DFT results

We ran WC on ordered CuAl₀.₅Ga₀.₅SSe (C2) and found that its enthalpy of mixing ΔH_mix from the I212121 end members CuAlSSe and CuGaSSe is 1.517 meV per atom.